Simulation summary

Q: What does DFT (PBEsol) give for a (0001)-oriented surface of Ir₇Rh₂ (#162) (t_film = 13.2 Å)?
A: The electronic DOS in a window of about ±0.2 eV centered on the Fermi energy is 1.196 states/eV per atom.

Task: estimate the PET-OMat-S (machine-learned potential) result for Ag3PTe4 (Pmn21).
Answer: atomic volume 31.2 A^3/atom

Q: What does r2SCAN meta-GGA give for a (100)-oriented surface of BiLa₂SbSc₂ (#107) (t_film = 6.8 Å)?
A: The surface energy σ is 0.99 J/m^2.

Task: estimate the r²SCAN+D3(BJ)-ATM result for Zr_Sc in AlLu₂O₆Sc (#12) (1/4 substitution).
Answer: calculated max. energy gap near E_F 3.646 eV and calculated electronic gap between occupied and empty levels 0.434 eV

Q: What does r2SCAN meta-GGA give for a neutral P vacancy (next to 1 Al, 2 Ga and 1 In) in InGaAlP3 (P21) (24-atom cell) (remark: doubtful: the moment doesn't fit the electron count, so bands are partly filled on this k-mesh)?
A: The total spin moment per cell is 0.889 μ_B and the largest atomic spin magnetic moment is 0.103 μ_B.

Q: What does DFT (PBEsol) give for AuBr₇Cs₂ (#139)?
A: The calculated band gap E_g is 1.15 eV.

Q: What does PET-OMat-S (machine-learned potential) give for neutral Si_Ir in Co₃IrSi₂ (#26) (24-atom supercell, referenced to the pure elements)?
A: The defect formation energy is 0.75 eV.

Task: estimate the DFT (PBEsol) result for Ga_Al in Al₃Ca₃NbO₁₄Si₂ (#150) (1/6 substitution).
Answer: ΔE_sub 2.85 eV

Q: What does EAM (force field) give for a (001)-oriented surface of MoTa₃ (#74) (t_film = 9.2 Å)?
A: The surface energy σ is 2.05 J/m^2.

Task: estimate the DFT (PBEsol) result for a (110)-oriented surface of CuSe₃TlZr (#63) (t_film = 3.7 Å).
Answer: calculated E_g (direct) 0.186 eV

Task: estimate the N12 result for Zn_Ge in GaGeMn (#129) (1/8 substitution).
Answer: electronic DOS in a window of about ±0.4 eV centered on the Fermi energy 0.521 states/eV per atom, spin polarization near E_F -31.77 %, total spin moment per cell 14.6 μ_B and largest atomic spin magnetic moment 1.886 μ_B

Task: estimate the r2SCAN meta-GGA result for O_N (next to 1 In, 3 Sc and 2 Y) in In₃N₈Sc₃Y₂ (#35) (1/16 substitution).
Answer: calculated max. energy gap near E_F 1.773 eV and calculated electronic gap between occupied and empty levels 0.000 eV

Task: estimate the HSE06+D3(BJ) result for a nanosheet of OPoTh (#129) (1 layer thick).
Answer: electron band mass 0.24 mₑ

Task: estimate the r2SCAN meta-GGA result for neutral Ca_Mg (next to 2 Ca and 10 Mg) in CaMg₁₄Zr (#187) (32 atoms/cell).
Answer: average nearest-neighbor outward relaxation at the defect site 0.047 Å and max. displacement of host atoms 0.125 Å

Task: estimate the r2SCAN meta-GGA result for Br substituting for Se in CuGa2AsSe2 (I-4m2) (1 in 10).
Answer: ΔE_sub 1.14 eV

Task: estimate the r2SCAN meta-GGA result for a neutral Pt vacancy (site 1 of 4) in Ca3LaPt8 (P3m1) (36-atom cell).
Answer: average nearest-neighbor outward relaxation at the defect site 0.006 Å and max. displacement of host atoms 0.044 Å

Q: What does rev-vdW-DF2 give for FIrS (#156)?
A: The calculated band gap E_g is 1.17 eV.

Q: What does r2SCAN meta-GGA give for a (10-10)-oriented surface of CoMoP₂ (#194) (t_film = 14.2 Å)?
A: The surface energy σ is 2.10 J/m^2.

Q: What does r2SCAN meta-GGA give for a (10-10)-oriented surface of AuBi₂Sb (#166) (t_film = 6.2 Å)?
A: The work function Φ is 4.46 eV.

Q: What does r2SCAN meta-GGA give for neutral Cᵢ in B₅Ir₃Mo₂ (#44) (50 atoms/cell)?
A: The max. displacement of host atoms is 0.226 Å.

Q: What does r²SCAN+rVV10 give for Mn_Cd in As₄Cd₂Ge (#62) (1/8 substitution)?
A: The total spin moment per cell is 5 μ_B and the largest atomic spin magnetic moment is 4.359 μ_B.

Task: estimate the HSE06 hybrid DFT result for IrRbTe₂ (#166).
Answer: calculated max. energy gap near E_F 1.569 eV and calculated electronic gap between occupied and empty levels 1.569 eV

Q: What does PBEsol+DMFT give for a (110)-oriented surface of BaCuMnSe₃ (#63) (t_film = 7.6 Å)?
A: The largest local d moment surviving at long times in the paramagnet is 4.154 μ_B and the largest unscreened (instantaneous) d-shell local moment is 4.240 μ_B.

Q: What does DFT-LDA give for a slab model of the (10-10) surface of Ir₃Mg₂Sb (slab thickness of about 8 Å, surface indexed in the ordered cell)?
A: The work function Φ is 4.42 eV.

Q: What does DFT (PBEsol) give for a (100)-oriented surface of In₂Te (#12) (t_film = 12.9 Å)?
A: The electronic DOS in a window of about ±0.2 eV centered on the Fermi energy is 0.345 states/eV per atom.

Q: What does BEEF-vdW give for a (101)-oriented surface of GeSb₂Ti₅ (#140) (t_film = 9.2 Å) (remark: doubtful: it includes the strain energy of another functional's geometry)?
A: The surface energy σ is 1.50 J/m^2.

Task: estimate the r2SCAN meta-GGA result for Nb12Se3S (Fm-3).
Answer: ΔH_f -0.23 eV atom⁻¹

Task: estimate the r2SCAN meta-GGA result for a neutral K-on-Ca antisite in K2CaSnO4 (P2/m) (32-atom cell).
Answer: average nearest-neighbor outward relaxation at the defect site 0.160 Å and max. displacement of host atoms 0.179 Å

Q: What does r²SCAN+rVV10 give for neutral Ru_Al (site 1 of 3) in Al₅FeRu₄ (#123) (40-atom supercell, referenced to the pure elements) (remark: doubtful: it includes the strain energy of another functional's geometry)?
A: The defect formation energy is 1.88 eV.

Task: estimate the HSE06 hybrid DFT result for a (100)-oriented surface of Co₅MnZn₂ (#139) (t_film = 8.0 Å).
Answer: magnetization M 1.66 μ_B/atom

Task: estimate the PBEsol+DMFT result for a (010)-oriented surface of C₂TiV₂ (#71) (t_film = 4.0 Å).
Answer: largest local d moment surviving at long times in the paramagnet 0.285 μ_B, largest unscreened (instantaneous) d-shell local moment 1.811 μ_B and quasiparticle mass enhancement 1/Z 1.276

Task: estimate the MACE-MPA-0 (machine-learned potential) result for neutral Mg_Ca (site 2 of 2) in Ca₃MgO₄ (#123) (32-atom supercell, referenced to the pure elements).
Answer: defect formation energy 0.83 eV